At the ωB97M-V/SMD//B3LYP-D4 with no outer waters level, the aqueous conversion of [Hf(C2H2O3)(H2O)6]²⁺ (dodecahedral, singlet, ligand bound by 1 alcohol O and 1 carboxyl O) to [Hf(C2H3O3)(OH)(H2O)5]²⁺ (dodecahedral, singlet, ligand bound by 1 alcohol OH and 1 carboxyl O, protonated at coordinated alcohol O) (balanced by liquid water; ligand, in any protonation state: glycolate) (remark: not checked against measurements) shows a standard Gibbs free energy change at 25 °C of 3.3 kJ mol⁻¹.
According to PBE0-D3(BJ)/SMD//B3LYP-D4 with no outer waters, the aqueous conversion of [Sn(C3H2O4)2]²⁻ (seesaw, singlet, ligand bound by 4 carboxyl O) to [Sn(C3H2O4)2(H2O)]²⁻ (seesaw, singlet, ligand bound by 3 carboxyl O) (balanced by liquid water; ligand, in any protonation state: malonate) (remark: not checked against measurements) has a standard Gibbs free energy change at 25 °C of 24.6 kJ mol⁻¹.
According to r2SCAN-D4/SMD//B3LYP-D4 with no outer waters, the aqueous conversion of [Sn(C2O4)2(H2O)2] (octahedral, singlet, ligand bound by 4 carboxyl O) to [Sn(C2HO4)(C2O4)(OH)(H2O)2] (octahedral, singlet, ligand bound by 3 carboxyl O, protonated at carboxyl O) (balanced by liquid water; ligand, in any protonation state: oxalate) (remark: not checked against measurements) has a standard Gibbs free energy change at 25 °C of 6.0 kJ mol⁻¹.
At the PBE0-D3(BJ)/SMD//B3LYP-D4 with no outer waters level, the aqueous conversion of [Sr(H3SiO4)(OH)(H2O)6] (distorted dodecahedral, singlet, ligand bound by 1 OH, protonated at O ×2 and coordinated O) to [Sr(H2SiO4)(H2O)6] (dodecahedral, singlet, ligand bound by 2 O, protonated at O ×2) (balanced by liquid water; ligand, in any protonation state: silicate) (remark: not checked against measurements) shows a standard Gibbs free energy change at 25 °C of 6.2 kJ mol⁻¹.
According to LC-ωPBE-D3(BJ)/SMD//B3LYP-D4 with no outer waters, the aqueous conversion of [WF(OH)3(H2O)2] (distorted octahedral, triplet) to [WOF(OH)(H2O)3] (octahedral, singlet) (balanced by liquid water) (remark: not checked against measurements) has a standard Gibbs free energy change at 25 °C of 61.7 kJ mol⁻¹.
According to r2SCAN-D4/SMD//B3LYP-D4 with no outer waters, the aqueous conversion of [Zr(C9H6NO)(OH)3(H2O)] (distorted octahedral, singlet, ligand bound by 1 phenolic O and 1 ring N) to [Zr(C9H7NO)(OH)4(H2O)] (octahedral, singlet, ligand bound by 1 phenolic O, protonated at ring N) (balanced by liquid water; ligand, in any protonation state: 8-hydroxyquinolinate) (remark: not checked against measurements) has a standard Gibbs free energy change at 25 °C of 21.6 kJ mol⁻¹.
According to ωB97M-V/SMD//B3LYP-D4 with no outer waters, the aqueous conversion of [Ru(H2PO4)2(OH)(H2O)3] (octahedral, doublet, ligand bound by 2 phosphoryl O, protonated at phosphoryl O ×4) to [Ru(HPO4)(H2PO4)(H2O)3] (octahedral, doublet, ligand bound by 3 phosphoryl O, protonated at phosphoryl O ×3) (balanced by liquid water; ligand, in any protonation state: phosphate) (remark: not checked against measurements) has a standard Gibbs free energy change at 25 °C of 15.2 kJ mol⁻¹.
At the r2SCAN-D4/SMD//B3LYP-D4 with no outer waters level, the aqueous conversion of [Fe(NO3)(OH)(H2O)4] (octahedral, quintet, ligand bound by 1 O) to [Fe(NO3)(OH)(H2O)2] (trigonal bipyramidal, quintet, ligand bound by 2 O) (balanced by liquid water; ligand, in any protonation state: nitrate) (remark: not checked against measurements) shows a standard Gibbs free energy change at 25 °C of 0.0 kJ mol⁻¹.
At the r2SCAN-D4/SMD//B3LYP-D4 with no outer waters level, the aqueous conversion of [Mn(C2H7NO)(OH)(H2O)3]⁺ (octahedral, sextet, ligand bound by 1 alcohol OH and 1 amine N, protonated at coordinated alcohol O) to [Mn(C2H7NO)(OH)(H2O)2]⁺ (trigonal bipyramidal, sextet, ligand bound by 1 alcohol OH and 1 amine N, protonated at coordinated alcohol O) (balanced by liquid water; ligand, in any protonation state: ethanolamine) (remark: not checked against measurements) shows a standard Gibbs free energy change at 25 °C of -1.3 kJ mol⁻¹.
At the PBE0-D3(BJ)/SMD//B3LYP-D4 with no outer waters level, the aqueous conversion of [Ge(C4H4O5)(OH)3]⁻ (trigonal bipyramidal, singlet, ligand bound by 1 alcohol O and 1 carboxyl O, protonated at carboxyl O) to [Ge(C4H3O5)(OH)2(H2O)]⁻ (octahedral, singlet, ligand bound by 1 alcohol O and 2 carboxyl O) (balanced by liquid water; ligand, in any protonation state: L-malate) (remark: not checked against measurements) shows a standard Gibbs free energy change at 25 °C of 17.5 kJ mol⁻¹.
At the r2SCAN-D4/SMD//B3LYP-D4 with no outer waters level, the aqueous conversion of [Zn(NO3)3(H2O)3]⁻ (octahedral, singlet, ligand bound by 3 O) to [Zn(NO3)3(H2O)]⁻ (octahedral, singlet, ligand bound by 5 O) (balanced by liquid water; ligand, in any protonation state: nitrate) (remark: not checked against measurements) shows a standard Gibbs free energy change at 25 °C of -1.5 kJ mol⁻¹.
At the r2SCAN-D4/SMD//B3LYP-D4 with no outer waters level, the aqueous conversion of [Mo(HPO4)(H2O)5]⁺ (octahedral, quartet, ligand bound by 1 phosphoryl O, protonated at phosphoryl O) to [Mo(H2PO4)(OH)(H2O)4]⁺ (octahedral, quartet, ligand bound by 1 phosphoryl O, protonated at phosphoryl O ×2) (balanced by liquid water; ligand, in any protonation state: phosphate) (remark: not checked against measurements) shows a standard Gibbs free energy change at 25 °C of -0.9 kJ mol⁻¹.
According to ωB97M-V/SMD//B3LYP-D4 with no outer waters, the aqueous conversion of [Ca(SO4)(H2O)7] (square antiprismatic, singlet, ligand bound by 1 sulfuryl O) to [Ca(SO4)(H2O)6] (capped trigonal prismatic, singlet, ligand bound by 1 sulfuryl O) (balanced by liquid water; ligand, in any protonation state: sulfate) (remark: not checked against measurements) has a standard Gibbs free energy change at 25 °C of -5.0 kJ mol⁻¹.
According to PBE0-D3(BJ)/SMD//B3LYP-D4 with no outer waters, the aqueous conversion of [Co(NO3)2(H2O)4]⁺ (octahedral, singlet, ligand bound by 2 O) to [Co(NO3)2(H2O)3]⁺ (octahedral, singlet, ligand bound by 3 O) (balanced by liquid water; ligand, in any protonation state: nitrate) (remark: not checked against measurements) has a standard Gibbs free energy change at 25 °C of 10.0 kJ mol⁻¹.
At the LC-ωPBE-D3(BJ)/SMD//B3LYP-D4 with no outer waters level, the aqueous conversion of [Co(C3H4N2)3(H2O)3]²⁺ (octahedral, quartet, ligand bound by 3 ring N, protonated at ring N ×3) to [Co(C3H4N2)3(H2O)3]²⁺ (octahedral, doublet, ligand bound by 3 ring N, protonated at ring N ×3) (ligand, in any protonation state: imidazole) (remark: not checked against measurements) shows a standard Gibbs free energy change at 25 °C of 17.7 kJ mol⁻¹.
According to r2SCAN-D4/SMD//B3LYP-D4 with no outer waters, the aqueous conversion of [Ti(C2H3O2)(H2O)5]²⁺ (pentagonal bipyramidal, doublet, ligand bound by 2 carboxyl O) to [Ti(C2H3O2)(H2O)5]²⁺ (octahedral, doublet, ligand bound by 1 carboxyl O) (ligand, in any protonation state: acetate) (remark: not checked against measurements) has a standard Gibbs free energy change at 25 °C of 2.0 kJ mol⁻¹.
At the ωB97M-V/SMD//B3LYP-D4 with no outer waters level, the aqueous conversion of [Mg(C2H4NO2)(OH)(H2O)3] (octahedral, singlet, ligand bound by 1 amine N and 1 carboxyl O) to [Mg(C2H4NO2)(OH)(H2O)4] (octahedral, singlet, ligand bound by 1 carboxyl O) (balanced by liquid water; ligand, in any protonation state: glycinate) (remark: not checked against measurements) shows a standard Gibbs free energy change at 25 °C of 17.3 kJ mol⁻¹.
At the PBE0-D3(BJ)/SMD//B3LYP-D4 with no outer waters level, the aqueous conversion of [Cd(C2O4)2(H2O)2]²⁻ (distorted octahedral, singlet, ligand bound by 4 carboxyl O) to [Cd(C2O4)2(H2O)]²⁻ (trigonal bipyramidal, singlet, ligand bound by 4 carboxyl O) (balanced by liquid water; ligand, in any protonation state: oxalate) (remark: not checked against measurements) shows a standard Gibbs free energy change at 25 °C of -4.7 kJ mol⁻¹.
At the ωB97M-V/SMD//B3LYP-D4 with 12 explicit outer waters and a learned potential's vibrations level, the aqueous conversion of [Zr(C2H3O2)(OH)(H2O)5]²⁺ (dodecahedral, singlet, ligand bound by 2 carboxyl O) to [Zr(C2H3O2)(OH)(H2O)4]²⁺ (pentagonal bipyramidal, singlet, ligand bound by 2 carboxyl O) (balanced by liquid water; ligand, in any protonation state: acetate) (remark: not checked against measurements; unsure by about 10 kJ/mol) shows a standard Gibbs free energy change at 25 °C of 7.0 kJ mol⁻¹.
At the ωB97M-V/SMD//B3LYP-D4 with no outer waters level, the aqueous conversion of [Ce(C6H4O2)2(H2O)4]⁻ (distorted dodecahedral, doublet, ligand bound by 4 phenolic O) to [Ce(C6H4O2)2(H2O)2]⁻ (pentagonal pyramidal, doublet, ligand bound by 4 phenolic O) (balanced by liquid water; ligand, in any protonation state: catecholate) (remark: not checked against measurements) shows a standard Gibbs free energy change at 25 °C of -0.6 kJ mol⁻¹.
According to PBE0-D3(BJ)/SMD//B3LYP-D4 with no outer waters, the aqueous conversion of [Zn(C6H6NO6)(H2O)2]⁻ (distorted octahedral, singlet, ligand bound by 1 amine N and 3 carboxyl O) to [Zn(C6H6NO6)(H2O)3]⁻ (octahedral, singlet, ligand bound by 1 amine N and 2 carboxyl O) (balanced by liquid water; ligand, in any protonation state: nitrilotriacetate) (remark: not checked against measurements) has a standard Gibbs free energy change at 25 °C of 24.0 kJ mol⁻¹.
At the ωB97M-V/SMD//B3LYP-D4 with 12 explicit outer waters and a learned potential's vibrations level, the aqueous conversion of [Ce(C2H6O7P2)(OH)(H2O)5]⁺ (dodecahedral, singlet, ligand bound by 2 phosphoryl O, protonated at alcohol O and phosphoryl O ×2) to [Ce(C2H5O7P2)(H2O)7]⁺ (capped square antiprismatic, singlet, ligand bound by 2 phosphoryl O, protonated at alcohol O and phosphoryl O) (balanced by liquid water; ligand, in any protonation state: 1-hydroxyethane-1,1-diphosphonate) (remark: not checked against measurements; unsure by about 10 kJ/mol) shows a standard Gibbs free energy change at 25 °C of 2.0 kJ mol⁻¹.
According to PBE0-D3(BJ)/SMD//B3LYP-D4 with no outer waters, the aqueous conversion of [As(C3H2O4)(OH)2]⁻ (seesaw, singlet, ligand bound by 2 carboxyl O) to [AsO(C3H2O4)]⁻ (trigonal pyramidal, singlet, ligand bound by 2 carboxyl O) (balanced by liquid water; ligand, in any protonation state: malonate) (remark: not checked against measurements) has a standard Gibbs free energy change at 25 °C of 11.8 kJ mol⁻¹.
According to ωB97M-V/SMD//B3LYP-D4 with 12 explicit outer waters and a learned potential's vibrations, the aqueous conversion of [Hf(C4H3O5)(OH)(H2O)3] (capped octahedral, singlet, ligand bound by 1 alcohol O and 2 carboxyl O) to [Hf(C4H4O5)(OH)2(H2O)2] (pentagonal bipyramidal, singlet, ligand bound by 1 alcohol OH and 2 carboxyl O, protonated at coordinated alcohol O) (balanced by liquid water; ligand, in any protonation state: L-malate) (remark: not checked against measurements; unsure by about 10 kJ/mol) has a standard Gibbs free energy change at 25 °C of 17.0 kJ mol⁻¹.